Simulation summary

Crystal  Space group  Case  Method  Remark  Result
HfSnS4  P-3m1  -  PET-OMAD-S+D3(BJ) (machine-learned potential)  -  volume per atom 21 A^3/atom
Ta₂CrMn₂Co  C2/m  -  WC  -  DOS within ~0.4 eV of EF 1.258 states/eV per atom
BaAgSn₃  I4mm  -  PET-OMat-S (machine-learned potential)  without LO-TO splitting  highest Γ-point phonon frequency 154 cm⁻¹
Pd₂Ni₄AgAuSn₄  Immm  -  DFT-PBEsol  -  DOS within ~0.4 eV of EF 0.548 states/eV per atom; GH 44.19 GPa; Hill Young's modulus EH 118.9 GPa; maximum zone-centre phonon frequency ω_max of the modelled cell 247.9 cm⁻¹; mixing energy relative to PdNi₂AgSn₂ and PdNi₂AuSn₂ in the Cmmm structure -0.001 meV per atom; Poisson's ratio from the Hill-averaged bulk and shear moduli 0.345
PdCu5  Cmmm  -  AM05  doubtful: it includes the strain energy of another functional's geometry  ΔHf -0.1 eV atom⁻¹
Ca₄Pd₄MgZn  C2/m  -  DFT-r2SCAN  -  volume per atom 22 A^3/atom
Y2SnN2  I4/mmm  -  OFR2  -  DOS within ~0.2 eV of EF 0.154 states/eV per atom
Zn₂SbBr  I-42d  -  DFT-r2SCAN  -  ΔHf -0.4 eV atom⁻¹
tantalum phosphide  Pnma  -  DFT-r2SCAN  -  lowest q = 0 optical phonon frequency ν_opt (minus sign if imaginary) 94.55 cm⁻¹
ZnPtNi₂N  P4/mmm  -  DFT-r2SCAN  -  DOS within ~0.4 eV of EF 0.636 states/eV per atom; GH 62.92 GPa; Hill Young's modulus EH 171.5 GPa; elastic constant C11 357.8 GPa; elastic constant C12 173.4 GPa; elastic constant C13 160.5 GPa
La₂Rh₃Ge  R-3m  in the Y₂Rh₃Ge lattice  DFT-r2SCAN  -  theoretical Eg 0.0 eV
Mg₆La₄CdAg  Fmm2  -  DFT-HSE06  -  theoretical Eg 0.0 eV
InAl4As2Sb3  Cm  +2% uniaxial strain along [010], other dimensions held  DFT-HSE06  without LO-TO splitting  highest Γ-point phonon frequency 339 cm⁻¹
TaWMo₂As₄  Amm2  -  PET-OMat-S (machine-learned potential)  without LO-TO splitting  highest Γ-point phonon frequency 271 cm⁻¹
CsGaAsH  P3m1  -  DFT-HSE06  -  volume per atom 25 A^3/atom
NiFBr  P2₁/m  -  DFT (LDA)  -  maximum atom-resolved spin moment 1.476 Bohr magnetons